DFT results

Sn4SiGe3 (#8), +0.5% uniaxial deformation along [001] | r2SCAN | energy relative to the unstrained cell: 0.219 meV/atom | uniaxial stress, positive in tension: 0.498 GPa
yttrium scandium gold germanide (YScAu2Ge2) (#156), (0001)-plane biaxial strain: +1.6%, cell clamped out of plane | r2SCAN | energy relative to the unstrained cell: 8.956 meV/atom | mean in-plane stress, positive in tension: 4.347 GPa
magnesium zinc sulfide (MgZnS2) (#156), (0001) plane strained biaxially by +1.2% | r2SCAN | energy relative to the unstrained cell: 2.261 meV/atom | mean in-plane stress, positive in tension: 1.440 GPa
ScInN2 (R-3m), +1.5% biaxial strain in the (0001) plane, other dimensions held | PBEsol | energy relative to the unstrained cell: 7.792 meV/atom | mean in-plane stress, positive in tension: 6.896 GPa
Zr8Pt2AgAu intermetallic (#139), (100) plane strained biaxially by -1.6% | MACE-MPA-0 (machine-learned potential) | energy relative to the unstrained cell: 6.202 meV/atom | mean in-plane stress, positive in tension: -3.194 GPa
platinum sulfide (PtS) (#131), (100) plane strained biaxially by -3% | MS-PBEl | energy relative to the unstrained cell: 35.26 meV/atom | mean in-plane stress, positive in tension: -10.48 GPa
In2Al4P3As3 (#156), (0001) plane strained biaxially by +1% | PET-OMAD-S (machine-learned potential) | energy relative to the unstrained cell: 2.101 meV/atom | mean in-plane stress, positive in tension: 1.414 GPa
Ba2InPO6 (#225), (001) plane strained biaxially by +0.75% | PBEsol | energy relative to the unstrained cell: 1.179 meV/atom | mean in-plane stress, positive in tension: 2.032 GPa
SiO2 (#9), (010)-plane biaxial strain: +1.6%, cell clamped out of plane | PBEsol | energy relative to the unstrained cell: 1.781 meV/atom | mean in-plane stress, positive in tension: 1.161 GPa
cobalt nickel germanide (Co2NiGe2) (#160), +0.8% uniaxial deformation along [11-20] | SevenNet-l3i5 (machine-learned potential) | energy relative to the unstrained cell: 0.157 meV/atom | uniaxial stress, positive in tension: 0.514 GPa
rock-salt MgTe, (111) plane strained biaxially by +1.5% | PBEsol | energy relative to the unstrained cell: 3.516 meV/atom | mean in-plane stress, positive in tension: 1.442 GPa
W5Ag intermetallic (#65), (001) plane strained biaxially by +2% | EAM (force field) | energy relative to the unstrained cell: 17.36 meV/atom | mean in-plane stress, positive in tension: 8.164 GPa
CdHg4Se3Te2 (#44), (001) plane strained biaxially by +0.8% | SOGGA | energy relative to the unstrained cell: 0.422 meV/atom | mean in-plane stress, positive in tension: 0.285 GPa
sodium tin bromide (NaSnBr3) (#36), (010) plane strained biaxially by +1.5% | r2SCAN+rVV10 | energy relative to the unstrained cell: 1.143 meV/atom | mean in-plane stress, positive in tension: 0.380 GPa
Ba2Ag2SeTeF2 (#99), (100) plane strained biaxially by +1.5% | PBEsol | energy relative to the unstrained cell: 2.897 meV/atom | mean in-plane stress, positive in tension: 1.338 GPa
L21 TiCo2Al, +1% uniaxial deformation along [110] | EAM (force field) | energy relative to the unstrained cell: -0.184 meV/atom | uniaxial stress, positive in tension: -0.222 GPa
SnHfSiGeO7 (#1), -3.6% uniaxial deformation along [001] | PBEsol | energy relative to the unstrained cell: 4.931 meV/atom | uniaxial stress, positive in tension: -3.259 GPa
chalcopyrite-type ZnSnSb2, (001) plane strained biaxially by +3.6% | PET-OMAD-S (machine-learned potential) | energy relative to the unstrained cell: 13.49 meV/atom | mean in-plane stress, positive in tension: 1.845 GPa
MgAl2O4 spinel, +1.2% uniaxial deformation along [111] | r2SCAN+D3(BJ) | energy relative to the unstrained cell: 1.552 meV/atom | uniaxial stress, positive in tension: 4.440 GPa
silver aluminum oxide (AgAlO2) (#194), applied [11-20]–[0001] shear of +2.25% | MACE-MPA-0 (machine-learned potential) | energy relative to the unstrained cell: 0.582 meV/atom | shear stress: 0.719 GPa
Cd3ZnSeTe3 (#160), (10-10) plane strained biaxially by -2.25% | SevenNet-0 (machine-learned potential) | energy relative to the unstrained cell: 5.144 meV/atom | mean in-plane stress, positive in tension: -1.155 GPa
MgZrIrIn intermetallic (#216), (001) plane strained biaxially by -1.5% | optB88-vdW | energy relative to the unstrained cell: 2.156 meV/atom | mean in-plane stress, positive in tension: -1.239 GPa
MgZnO2 (P-6m2), +1.6% uniaxial strain along [1-100] | PBEsol | energy relative to the unstrained cell: 0.807 meV/atom | uniaxial stress, positive in tension: 1.552 GPa
In4As3Sb (#160), (0001) plane strained biaxially by -1% | r2SCAN | energy relative to the unstrained cell: 2.125 meV/atom | mean in-plane stress, positive in tension: -1.146 GPa